With PBEsol, we obtain for ScZrN2 in No. 123 a mean density of states in a window of roughly ±0.4 eV centred on EF of 0.223 states/eV per atom.

Calculations on Mg2TaPt3 in No. 123 with r2SCAN yield a mean density of states in a window of roughly ±0.4 eV centred on EF of 0.392 states/eV per atom.

With MVS, we obtain for NiSiGe in No. 123 (SL with (m, n) = (2, 2)) a mean density of states in a window of roughly ±0.4 eV centred on EF of 0.275 states/eV per atom.

Calculations on 2H-tantalum disulphide with HSE06+D3(BJ) yield a mean density of states in a window of roughly ±0.4 eV centred on EF of 0.526 states/eV per atom.

With vdW-DF-cx, we obtain for AgAuIn4 in P4/mbm (2 + 2 superlattice) (remark: doubtful) a mean density of states in a window of roughly ±0.4 eV centred on EF of 0.351 states/eV per atom.

Calculations on TaNbCo6 in P4/mmm (1 + 1 superlattice) with HSE06 yield a mean density of states in a window of roughly ±0.4 eV centred on EF of 0.401 states/eV per atom.

Calculations on ScTi3P2 in No. 107 with r2SCAN yield a mean density of states in a window of roughly ±0.4 eV centred on EF of 0.741 states/eV per atom.

With HSE06, we obtain for beta-chromium heminitride a mean density of states in a window of roughly ±0.4 eV centred on EF of 0.619 states/eV per atom.

With TASK, we obtain for Ta2Nb2FePt in Cmmm (2 + 2 superlattice) a mean density of states in a window of roughly ±0.4 eV centred on EF of 0.900 states/eV per atom.

With rVV10, we obtain for HfCoB3 in No. 63 a mean density of states in a window of roughly ±0.4 eV centred on EF of 0.248 states/eV per atom.

Calculations on CoTeS in No. 31 with r2SCAN yield a mean density of states in a window of roughly ±0.4 eV centred on EF of 0.262 states/eV per atom, a near-EF spin polarization of 96.55 % and a largest local spin magnetic moment μ_spin of 1.143 μB.

In the lab, Au (Fm-3m) shows a shear modulus of 28.5 GPa (polycrystal, hard-drawn) and a Young's modulus of 78 GPa (293 K). With r2SCAN, we obtain for hcp gold in No. 194 a mean density of states in a window of roughly ±0.4 eV centred on EF of 0.278 states/eV per atom, a modulus of rigidity (Hill average) of 23.17 GPa, a Young's modulus (Voigt–Reuss–Hill average) of 66.13 GPa, an elastic tensor component C11 of 190.3 GPa, an elastic tensor component C12 of 146.8 GPa and an elastic tensor component C13 of 123.3 GPa.

With HSE06, we obtain for IrRhGe2 in P21/c (2 + 2 superlattice) a mean density of states in a window of roughly ±0.4 eV centred on EF of 0.374 states/eV per atom.

Calculations on BaSrCuO3 in No. 47 (SL with (m, n) = (1, 1)) with r2SCAN+rVV10 yield a mean density of states in a window of roughly ±0.4 eV centred on EF of 0.129 states/eV per atom and a near-EF spin polarization of 15.60 %.

Calculations on SrRhNiSb2 in P4/nmm with HSE06 yield a mean density of states in a window of roughly ±0.4 eV centred on EF of 0.464 states/eV per atom.

With LDA, we obtain for VGeO2 in No. 166 a mean density of states in a window of roughly ±0.4 eV centred on EF of 0.720 states/eV per atom.

With HSE12s, we obtain for Mg4Ru2CuAg in No. 123 (SL with (m, n) = (3, 3)) a mean density of states in a window of roughly ±0.4 eV centred on EF of 0.335 states/eV per atom.

Calculations on Ti2AgAu in No. 10 (SL with (m, n) = (2, 2)) with r2SCAN yield a mean density of states in a window of roughly ±0.4 eV centred on EF of 0.746 states/eV per atom, a near-EF spin polarization of 14.32 % and a largest local spin magnetic moment μ_spin of 1.071 μB.

With r2SCAN, we obtain for CoVS3 in No. 11 a mean density of states in a window of roughly ±0.4 eV centred on EF of 0.467 states/eV per atom.

With HSE06, we obtain for Ta2Pd in No. 140 a mean density of states in a window of roughly ±0.4 eV centred on EF of 0.643 states/eV per atom.

With PBEsol, we obtain for Cu3Ag3In2 in R-3m (2 + 2 superlattice) a mean density of states in a window of roughly ±0.4 eV centred on EF of 0.299 states/eV per atom.

With LDA, we obtain for Zr4IrCu in No. 123 a mean density of states in a window of roughly ±0.4 eV centred on EF of 0.804 states/eV per atom.

With MVS, we obtain for orthorhombic nickel monogermanide a mean density of states in a window of roughly ±0.4 eV centred on EF of 0.312 states/eV per atom.

With PBEsol+SOC, we obtain for Zr4In2AlGa in Cmmm (1 + 1 superlattice) a mean density of states in a window of roughly ±0.4 eV centred on EF of 0.709 states/eV per atom.

With TM, we obtain for Ti6ZnSn in No. 123 (SL with (m, n) = (2, 2)) a mean density of states in a window of roughly ±0.4 eV centred on EF of 1.316 states/eV per atom.

Calculations on TaMoCu3Ni3 in No. 156 (SL with (m, n) = (2, 2)) with MS-B86bl yield a mean density of states in a window of roughly ±0.4 eV centred on EF of 0.961 states/eV per atom.

With PBEsol, we obtain for MgCdTe2 in No. 123 a mean density of states in a window of roughly ±0.4 eV centred on EF of 0.326 states/eV per atom.

Calculations on ZrHf2Se in Cmcm with BEEF-vdW yield a mean density of states in a window of roughly ±0.4 eV centred on EF of 0.636 states/eV per atom.

With HSE06, we obtain for ZrMnZn3Hg in No. 160 a mean density of states in a window of roughly ±0.4 eV centred on EF of 0.476 states/eV per atom, a near-EF spin polarization of -29.30 % and a largest local spin magnetic moment μ_spin of 4.047 μB.

With PBEsol, we obtain for CrFeSiGe in No. 129 (SL with (m, n) = (1, 1)) a mean density of states in a window of roughly ±0.4 eV centred on EF of 0.989 states/eV per atom, a near-EF spin polarization of -46.31 %, a largest local spin magnetic moment μ_spin of 0.989 μB, a MAE per atom (> 0 for easy axis) of 0.005 meV atom⁻¹, a magnetocrystalline anisotropy energy per unit volume (positive values favor an easy axis) of 0.071 MJ/m³ and an orbital magnetic moment of the most magnetic element of 0.018 μB.

Calculations on Sc6Ru4FeCo in Pmmm (1 + 1 superlattice) with r2SCAN yield a mean density of states in a window of roughly ±0.4 eV centred on EF of 0.681 states/eV per atom, a near-EF spin polarization of -30.70 % and a largest local spin magnetic moment μ_spin of 2.716 μB.

With PBEsol, we obtain for columbium carbide in No. 187 a mean density of states in a window of roughly ±0.4 eV centred on EF of 0.748 states/eV per atom.